DFT results

Q: What does PBEsol+D3(BJ) give for In2Ga2AlP4Sb [Pm] (remark: doubtful: it includes the strain energy of another functional's geometry)?
A: The enthalpy of mixing ΔH_mix from the R3m end members In₄AlP₄Sb and Ga₄AlP₄Sb is 7.719 meV per atom.

Task: estimate the GGA-PBEsol result for In7GaAl2P8Sb2 [Pm].
Answer: enthalpy of mixing ΔH_mix from the R3m end members In₄AlP₄Sb and Ga₄AlP₄Sb 8.140 meV per atom